compound & symmetry & system & method & remark & result \\
\hline
lanthanum iron platinum silicide LaFePtSi$_2$ & I-4m2 & (100)-oriented surface, thickness t = 8.2 Å & GGA-PBE & doubtful & E$_{surf}$ 1.50 J/m^2 \\
rhodium iridium oxide RhIrO$_4$ & Pmn2$_1$ & - & MACE-MPA-0 (machine-learned potential) & - & isotropic shear modulus μ (Hill approximation) 73.29 GPa; polycrystalline Young's modulus (Hill) 198.2 GPa \\
LaAl6 & P4/nbm & - & r2SCAN+D4 & - & electronic DOS in a window of about ±0.4 eV centered on the Fermi energy 0.249 states/eV per atom \\
beryllium iron nickel silicide BeFeNiSi & F-43m & - & PET-OMat-S (machine-learned potential) & - & lowest zone-centre optic mode frequency (negative when imaginary) 274.7 1/cm \\
Al1 B1 N2 & P-4m2 & - & MACE-MPA-0 (machine-learned potential) & - & highest phonon frequency at q = 0 for the cell used in the calculation 855.9 1/cm \\
strontium palladium germanide SrPd$_2$Ge$_2$ & I4/mmm & substitutional La impurity at the Sr site, 1/5 substitution & r²SCAN & - & cell parameter a 4.403 Å; c-axis length 10.23 Å; mean dopant–neighbour distance over the 18 closest atoms 3.414 Å; change in average atomic volume -0.495 % \\
ordered W$_{0.5}$Mo$_{0.5}$Pt & Pmm2 & substitutional Au impurity at the Pt site (site 1 of 2), with 25% gold & AM05 & - & electronic DOS in a window of about ±0.4 eV centered on the Fermi energy 0.660 states/eV per atom \\
anatase-type SnO2 & I41/amd & (100) surface, 6.0 Å film & rigid-ion Morse (force field) & - & E$_{surf}$ 1.76 J/m^2 \\
ordered Na$_{0.25}$Li$_{0.75}$F & Pm-3m & - & GGA-PBE & - & volume 10.0 Å³/atom \\
CdIn3 & P63/mmc & (0001) surface, 8.1 Å film & GGA-PBEsol & doubtful & N(E$_F$) 0.668 states/eV per atom \\
Mg3CdF8 & Pmmm & - & HSE03 & - & computed largest eigenvalue gap in the neighborhood of the Fermi level 6.810 eV; computed energy separation between the highest filled and lowest empty states 6.810 eV \\
zinc-blende Sn$_{0.5}$Ge$_{0.5}$ & - & substitutional As impurity at the Ge site, with 6.25% arsenic & GGA-PBE & - & electronic DOS in a window of about ±0.4 eV centered on the Fermi energy 0.132 states/eV per atom \\
Mg$_5$Au intermetallic & R32 & substitutional Pt impurity at the Au site, 1/4 substitution & GGA-PBE & doubtful: it includes the strain energy of another functional's geometry & substitutional energy -0.50 eV \\
vanadium tungsten oxide VWO$_5$ & Pmma & - & SevenNet-l3i5 (machine-learned potential) & - & highest phonon frequency at q = 0 for the cell used in the calculation 921.7 1/cm \\
Fe3CoNi2 & Pmmm & - & PET-OMat-S (machine-learned potential) & - & volume 11.2 Å³/atom \\
CaIn intermetallic & I4/mmm & - & GGA-PBE & - & computed E$_g$ 0.00 eV \\